DFT results

Y3Cu2Al7 (space group R-3m), (0001) surface | r²SCAN | work function: 3.14 eV
Ba$_3$Ir intermetallic (space group Pnma, No. 62), (010)-oriented surface | r²SCAN | work function: 2.48 eV
Sr₂RhHfO₆ (3 1 1̄) surface (space group C2/m) | r²SCAN | work function: 5.13 eV
Nb$_2$Ni$_3$Ga intermetallic (space group P6$_3$/mmc, No. 194), (11$\bar{2}$0)-oriented surface | r²SCAN | work function: 4.53 eV
Co$_2$NiGe$_2$ (cobalt nickel germanide) (space group Pmma, No. 51), (011)-oriented surface | r²SCAN | work function: 4.79 eV
MgZrGa2 (space group P4/mmm), (211) surface | r²SCAN | work function: 3.73 eV
Ca3Ag4Al7 (space group C2/m), (112) surface | r²SCAN | work function: 3.81 eV
Zr$_2$Nb$_2$C$_3$N (space group R$\bar{3}$m, No. 166), (01$\bar{1}$8)-oriented surface | r²SCAN | work function: 3.07 eV
ZrTaSb (zirconium tantalum antimonide) (space group Pnma, No. 62), (101)-oriented surface | r²SCAN | work function: 3.74 eV
MoRh$_2$ intermetallic (space group Pnma, No. 62), (100)-oriented surface | r²SCAN | work function: 4.69 eV
YRu$_2$SiC (space group Cmcm, No. 63), (001)-oriented surface | r²SCAN | work function: 3.27 eV
SrPd6Sn4 (space group P-6m2), (11-20) surface | GGA-PBEsol | work function: 4.06 eV
Hf$_3$SiN (space group Cmcm, No. 63), (130)-oriented surface | r²SCAN | work function: 3.91 eV
Sr2ZnAl7 (space group P-4m2), (111) surface | r²SCAN | work function: 3.80 eV
Cu$_7$Ag intermetallic (space group Fm$\bar{3}$m, No. 225), (110)-oriented surface | r²SCAN | work function: 4.48 eV
Y$_4$InTe$_3$ (yttrium indium telluride) (space group Cmmm, No. 65), (201)-oriented surface | r2SCAN+rVV10 | work function: 3.45 eV